1. D0a TaNi$_{3}$: r2SCAN meta-GGA net magnetic moment 0.00 μB/atom
2. BiSb3I2 in C2/m: r2SCAN+rVV10 volume 36.6 Å³/atom
3. Hf$_{2}$ZrTaB$_{4}$ in Pm: r2SCAN meta-GGA density 11.10 g/cm³, energy above competing phases 47 meV/atom, cohesive energy 7.18 eV/atom, states at Fermi level 0.36 per eV per atom
4. Bi8W7S14 in P3: r2SCAN+rVV10 net magnetic moment 0.00 μB/atom